Computed values

- melt-quenched amorphous InGaZnO₄ (quench rate 3 K/ps), In atom (neighbours O at 2.01, 2.03, 2.05 and 2.14 Å; nearest metal Zn at 2.86 Å; 2.47 Å from the defect) at an O vacancy (charge +2; the missing O was bonded to 1 In, 1 Ga and 2 Zn; nearest metals Zn at 2.1 Å, Zn at 2.3 Å, In at 2.5 Å, Zn at 3.0 Å and Ga at 3.1 Å): r²SCAN (remark: not checked against measurements; a learned potential made the glass; includes a lasting rearrangement of the glass; without the cell's charged background, about 0.2 eV higher per unit of positive charge; with the core hole its sign may differ) initial-state chemical shift of the In 1s binding energy from its mean in the defect-free film 0.36 eV, defect-induced initial-state shift in the In 1s binding energy of the same atom 0.59 eV